First-principles data

Compound & Symmetry & Theory & Remark & ΔEf [eV atom⁻¹] \\
\hline
SrSiP₂ & P3m1 & rVV10 & - & -0.20 \\
NiAgCuAl & F-43m & DFT (PBE) & - & -0.12 \\
W4N3 & I4/mmm & LAK & doubtful: it includes the strain energy of another functional's geometry & 0.18 \\
NaBaCeSbO6 & F-43m & DFT (PBEsol) & - & -2.45 \\
InGaAl2N4 & P3m1 & PET-OMat-S (machine-learned potential) & - & -0.77 \\
V₃CrO₈ & Cmmm & optB86b-vdW & doubtful: it includes the strain energy of another functional's geometry & -2.49 \\
LiNbO3-type ZnGeO₃ & - & DFT (PBE) & doubtful: it includes the strain energy of another functional's geometry & -1.45 \\
Hf₂CrCN₂ & I4/mmm & DFT (PBEsol) & not the ground state & -1.22 \\